We ran r2SCAN on the 48 In atoms in amorphous In-Zn oxide (In:Zn = 2:1) (defect-free, quenched sample 7) (remark: such values missed their lab check, which had only other elements; a learned potential made the glass) and found that its mean size of the quadrupole coupling C_Q of ¹¹⁵In (over all) is 192 MHz, its mean size of the quadrupole coupling C_Q of ¹¹⁵In (over the 4 bonded to 4 O) is 222 MHz, its mean size of the quadrupole coupling C_Q of ¹¹⁵In (over the 21 bonded to 5 O) is 184 MHz and its mean size of the quadrupole coupling C_Q of ¹¹⁵In (over the 23 bonded to 6 O) is 193 MHz.